crystal	space group	system	theory	remark	Sr 3d core-level shift with respect to Sr_Hf in the -2 charge state [eV]
HfZrO4	Pc	La on Zr's site next to Sr on Hf's site, polar orthorhombic phase, Hf and Zr in alternate (001) planes, charge -1, atom: Sr with 7 O at 2.31 to 2.50 Å, part of the defect	PBEsol ΔSCF on r2SCAN geometries	such values missed their lab check, which had only other elements	0.60